Simulation summary

* tetragonal ordered Cd0.5Zn0.5O (P-4m2), lattice fixed to that of MgZnO2: PBEsol minimum optical phonon frequency ω_min at the Γ point (imaginary modes negative) 37.08 1/cm
* trigonal ordered Sc0.5Ga0.5N (P3m1): PBEsol minimum optical phonon frequency ω_min at the Γ point (imaginary modes negative) 144.7 1/cm, average high-frequency dielectric constant 6.605, directionally averaged long-wavelength refractive index 2.570, birefringence (n_e − n_o) -0.039
* tetragonal ordered W0.5Mo0.5S3 (P4/mmm): PET-OMAD-S (machine-learned potential) minimum optical phonon frequency ω_min at the Γ point (imaginary modes negative) -44.98 1/cm
* hexagonal tantalum vanadium nitride TaVN2 (P-6): SevenNet-0 (machine-learned potential) minimum optical phonon frequency ω_min at the Γ point (imaginary modes negative) 62.45 1/cm
* gallium arsenide GaAs, under +4.5% shear between [110] and [001]: optB88-vdW minimum optical phonon frequency ω_min at the Γ point (imaginary modes negative) 246.8 1/cm
* tetragonal ordered Mg0.5Zn0.5O (P-4m2): PBE minimum optical phonon frequency ω_min at the Γ point (imaginary modes negative) 181.4 1/cm, average high-frequency dielectric constant 3.770
* anatase TiO2, under +1.5% shear between [100] and [001]: GFN1-xTB (tight binding) minimum optical phonon frequency ω_min at the Γ point (imaginary modes negative) -92.93 1/cm
* cubic Pt3Hg intermetallic (Pm-3m), under biaxial strain of +1.6% in the (111) plane, other dimensions fixed: PET-OMAD-S (machine-learned potential) minimum optical phonon frequency ω_min at the Γ point (imaginary modes negative) 92.10 1/cm
* HfS2 (P-3m1), on the lattice of HfSe2: PBE+D3(BJ) minimum optical phonon frequency ω_min at the Γ point (imaginary modes negative) 142.8 1/cm
* L12 ZrIr3 (Pm-3m), under biaxial strain of +1% in the (001) plane, other dimensions fixed: PBE (remark: doubtful: differences from other cells or methods may come from unequal k-meshes, smearings or other settings) minimum optical phonon frequency ω_min at the Γ point (imaginary modes negative) 126.6 1/cm
* trigonal Se (P3221), (10-10) in-plane biaxial strain of -2.4%: PBE+D3(BJ) minimum optical phonon frequency ω_min at the Γ point (imaginary modes negative) 130.4 1/cm
* wurtzite InSb (P63mc), +2.25% shear strain between [0001] and [11-20]: PBEsol minimum optical phonon frequency ω_min at the Γ point (imaginary modes negative) 27.67 1/cm
* GeSi3 (P3m1), on the lattice of SnSi3: PET-MAD-S 1.6 (machine-learned potential) minimum optical phonon frequency ω_min at the Γ point (imaginary modes negative) 70.83 1/cm
* In2Ga2NAs3 (Pm): PET-OMat-S (machine-learned potential) minimum optical phonon frequency ω_min at the Γ point (imaginary modes negative) 38.00 1/cm
* tetragonal TiVCN (P4/mmm): PET-MAD-S 1.6 (machine-learned potential) minimum optical phonon frequency ω_min at the Γ point (imaginary modes negative) 160.6 1/cm
* AgSbSeTe (P3m1), +1% biaxial strain in the (0001) plane: PBE minimum optical phonon frequency ω_min at the Γ point (imaginary modes negative) 37.83 1/cm